Simulation summary

Within transition-state theory on r²SCAN+rVV10, bis(acetylacetonato)dioxomolybdenum adsorbed on a full inhibitor layer of aniline (bound by aniline → C6H6N* + ½ H2; 2.7 per nm²) on clean W(110) surface (surface cell area 1.48 nm², p = 10 Pa) (remark: not checked against measurements; with estimated vibrations) is found to have a log10 of the equilibrium fractional coverage by the intact molecule, ignoring reactions (250 °C) of 0.0.